Simulation summary

formula & space group & case & method & remark & result \\
\hline
ICl & No. 8 & substitutional Br impurity at the Cl site (2-fold site), 1/16 substitution & SevenNet-l3i5+D3(BJ) (machine-learned potential) & doubtful: it relaxed to a cell whose proportions differ from the given one's by over 8% & substitution energy E$_{sub}$ 0.05 eV \\
In$_{5}$P$_{4}$Sb & - & slab cut parallel to the (010) plane, ~11 Å thick ({110} of the parent cubic lattice), outermost P replaced by As & PBEsol & - & electron affinity χ 4.12 eV \\
Ca$_{4}$MgIn$_{3}$ & No. 166 & substitutional Ga impurity at the In site (14-fold site), 1/12 substitution & r²SCAN & - & substitution energy E$_{sub}$ 0.31 eV \\
Ni$_{2}$AuCuSn$_{4}$ & No. 164 & - & AM05 & doubtful: it includes the strain energy of another functional's geometry & formation enthalpy -0.12 eV atom⁻¹ \\
FeAl$_{5}$ & No. 140 & - & HISS & - & DOS near E$_{F}$ (about ±0.4 eV) 0.402 states/eV per atom \\
Ca$_{2}$Ag$_{5}$Zn$_{5}$ & No. 47 & neutral Ca antisite on the Ag site (next to 5 Ag, 3 Ca and 4 Zn), 24-site supercell & r²SCAN & - & mean outward NN displacement Δr around the defect 0.082 Å; largest atomic shift in the host crystal 0.214 Å \\
Sr$_{2}$Au$_{3}$Zn$_{4}$Sn & No. 115 & neutral missing Zn atom (site 2 of 3), 30-site supercell & r²SCAN & - & DOS near E$_{F}$ (about ±0.4 eV) 0.398 states/eV per atom \\
AsSe$_{2}$ & No. 12 & substitutional Bi impurity at the Se site (next to 1 Se), 1/24 substitution & r²SCAN-L & - & computed widest band gap in the vicinity of the Fermi level 0.423 eV; computed occupied-unoccupied gap 0.000 eV \\